Simulation summary

We ran r2SCAN on TiNi3Al2 (P4/mmm, No. 123) and found that its mean spins with what they induce (Ti) is 0.90 μB.